First-principles data

formula; space group; case; method; remark; result
AuGeSb; F-43m; -; rev-vdW-DF2; -; volume per atom 23.7 Å^3/atom
C4Cl6; C2/m, no. 12; -; r²SCAN+D3(BJ); -; average electron effective mass 1.73 m_0
Mo2AuSe4; Fd-3m, no. 227; -; PBEsol+DMFT; not the ground state; "largest long-lived d-shell local moment in the paramagnetic state 2.144 Bohr magnetons; largest instantaneous d-electron local moment 2.635 Bohr magnetons"
Ni3Ag2Cu2; C2/m, no. 12; -; SOGGA; -; "density of states N(E) averaged over approximately EF ± 0.2 eV 0.853 states/eV per atom; near-EF spin polarization -48.77 %; max. atomic spin moment ms 0.414 Bohr magnetons"
PtCu2Al; P4/mmm, no. 123; -; PBEsol; -; "C13 146.0 GPa; C33 237.3 GPa; C44 85.80 GPa; VRH Poisson's ratio 0.342; polycrystalline P-wave velocity 4.908 km s⁻¹; transverse elastic wave velocity in the polycrystal 2.406 km s⁻¹"
Ba2BiTaO6; Pmm2, no. 25; -; rSCAN; -; average electron effective mass 1.14 m_0
RbAg2AuS2; C2/m; C2/m order with 33% unlike pairs; HSE06; -; calculated bandgap 2.72 eV
NbMo2O8; P-3m1; -; r²SCAN+rVV10; -; volume per atom 15.2 Å^3/atom